Simulation summary

DFT-HSE06 gives Sc4Ir3 (R-3m) a formation energy of -1.06 eV/atom.
BLYP predicts that CaLa5S8 (I-4) (remark: doubtful: it includes the strain energy of another functional's geometry) has a formation energy of -2.23 eV/atom.
rSCAN predicts that orthorhombic As2 Ga2 In1 P1 (Imm2) (remark: doubtful: it includes the strain energy of another functional's geometry) has a formation energy of -0.44 eV/atom.
DFT-PBEsol gives hexagonal Co2 Ga1 Ni2 Sb1 (P6̄m2) a formation energy of -0.12 eV/atom.